LiInSe₂ (Pna2₁)
functional: r2SCAN+rVV10 shifted to the HSE06 gap
refractive index n_a at 589 nm: 2.49
refractive index for 589 nm light polarised parallel to the b-axis: 2.48
index of refraction along c at a wavelength of 589 nm: 2.50
experiment: refractive index 2.2015 (single crystal, at 10000 nm, least principal value, as-grown crystal, n_X), refractive index 2.2988 (single crystal, at 2000 nm, greatest principal value, as-grown crystal, n_Z)

C₁₀H₁₀N₂NaO₄ReS₂ (P1̄)
functional: r2SCAN+rVV10
shear elastic modulus: 8.2 GPa
elastic modulus (E): 21.2 GPa
Poisson's ratio: 0.30
ρ: 2.58 g/cm^3
modulus of hydrostatic compression: 17.1 GPa
elastic anisotropy (universal index): 1.2